Calculated properties

Within PET-OMat-S (machine-learned potential), v$_{C}^{0}$ (next to 1 Cr, 3 Ti and 2 V) in Ti$_4$VCrC$_4$ (space group C2/m) (30-atom supercell, referenced to the pure elements) is found to have a ΔE$_f$ of 1.43 eV. Within DFT (r2SCAN), Ge$_{Si}^{0}$ (next to 4 Ge) in ordered Si$_{0.5}$Ge$_{0.375}$Sn$_{0.125}$ (space group P3m1) (32-atom supercell, referenced to the pure elements) (remark: doubtful: it includes the strain energy of another functional's geometry) is found to have a ΔE$_f$ of -0.07 eV. V$_{Zn}^{0}$ in Cd$_2$ZnS$_3$ (space group Imm2) (30-atom supercell, referenced to the pure elements) was studied in r²SCAN+D4 (remark: doubtful: it includes the strain energy of another functional's geometry), where its ΔE$_f$ equals 4.82 eV. Within modified Tersoff (force field), a neutral Si vacancy (site 1 of 2) in R8 Si (space group R-3) (32-atom cell, from the pure elements) (remark: doubtful: it relaxed to a cell whose proportions differ from the given one's by over 8%) is found to have a ΔE$_f$ of 1.42 eV.